According to r2SCAN on HSE06 geometries, the complex formed by the Ga vacancy and a H interstitial defect in InGaZnO₄ (space group No. 10) (Ga and Zn ordered in rows, charge -1, spin 1/2, about C1 symmetry, nucleus: Ga with 5 O at 1.89 to 2.15 Å, 3.86 Å from the atom with the most spin) (remark: this charge is never the stable one; the isotropic part lacks core polarization; in a test radical the isotropic part was over 25% off the all-electron value) has an isotropic ⁶⁹Ga hyperfine coupling a of -16.0 MHz and an axial ⁶⁹Ga hyperfine coupling b (A∥ = a + 2b) of 1.47 MHz.
At the HSE06 level, the complex formed by the O self-interstitial and the O self-interstitial in monoclinic Ga₂O₃ (charge +1, spin 1/2, about C1 symmetry, nucleus: Ga with 6 O at 1.92 to 2.08 Å, 2.94 Å from the atom with the most spin) (remark: this charge is never the stable one; the isotropic part lacks core polarization) shows an isotropic ⁶⁹Ga hyperfine coupling a of -18.2 MHz and an axial ⁶⁹Ga hyperfine coupling b (A∥ = a + 2b) of 0.10 MHz.
According to PBEsol on HSE06 geometries, a gallium–nitrogen divacancy in GaN (charge -1, spin 1/2, about C1 symmetry, nucleus: Ga with 4 N at 1.85 to 1.98 Å, 3.87 Å from the atom with the most spin) (remark: the isotropic part lacks core polarization) has an isotropic ⁶⁹Ga hyperfine coupling a of -20.5 MHz and an axial ⁶⁹Ga hyperfine coupling b (A∥ = a + 2b) of 0.08 MHz.
At the DD-PBE0 on HSE06 geometries level, an As antisite on the Ga site in GaAs (charge +1, spin 1/2, about Td symmetry, nucleus: Ga with 4 As at 2.45 to 2.46 Å, 6.18 Å from the atom with the most spin, mean of 12 alike) (remark: the isotropic part lacks core polarization) shows an isotropic ⁶⁹Ga hyperfine coupling a of -0.83 MHz and an axial ⁶⁹Ga hyperfine coupling b (A∥ = a + 2b) of -0.06 MHz.
According to PBEsol on HSE06 geometries, O incorporated on the P sublattice in GaP (charge 0, spin 1/2, about C3v symmetry, nucleus: Ga with 4 P at 2.36 Å, 3.87 Å from the atom with the most spin, mean of 3 alike) (remark: the isotropic part lacks core polarization) has an isotropic ⁶⁹Ga hyperfine coupling a of 102 MHz and an axial ⁶⁹Ga hyperfine coupling b (A∥ = a + 2b) of 4.29 MHz.